Simulation summary

compound	space group	system	experimental value	theory	remark	result
tetragonal LiFeP	P4/nmm, No. 129	[110] axis strained by +4.5%, remaining dimensions unchanged	-	PBEsol	-	electronic density of states near the Fermi level (within about 0.2 eV) 0.506 states/eV per atom; E(ε) − E(0) 16.06 meV/atom; uniaxial stress (+ tensile, − compressive) 8.427 GPa
orthorhombic PtPdSi2	Pmc2_1, No. 26	ε_biax = +1.2% in the (010) plane	-	MACE-MPA-0 (machine-learned potential)	-	atomic volume 15.2 A^3/atom
Sb2Te3 (antimony telluride)	-	freestanding sheet, under an in-plane biaxial strain of -1%	-	PET-MAD-S 1.6 (machine-learned potential)	without LO-TO splitting	ω_max(Γ) 183 cm-1
rock-salt magnesium oxide	-	-	formation enthalpy -601.6 kJ/mol	SevenNet-l3i5 (machine-learned potential)	-	formation energy from the elements -2.70 eV/atom